Computed values

PBEsol predicts that RuCoNb4Ta4 [Cmmm, No. 65] (remark: doubtful: it relaxed to a cell whose proportions differ from the given one's by over 8%) has an energy of mixing ΔE_mix (reference states: Ta2Nb2Ru and Ta2Nb2Co, both in space group I4/mmm) of 14.38 meV per atom, an isotropic Poisson ratio (VRH) of 0.364, an isotropic aggregate V_P of 4.869 km s⁻¹, a v_t (polycrystal) of 2.251 km s⁻¹ and an elastic Debye temperature θ_D of 297.4 K.